DFT results

Formula; Space group; Functional; Density of states within about 0.2 eV of the Fermi level [states/eV per atom]
Ta4Ti; #166; r2SCAN; 1.476
AuCuGe2La2; #187; SOGGA; 0.452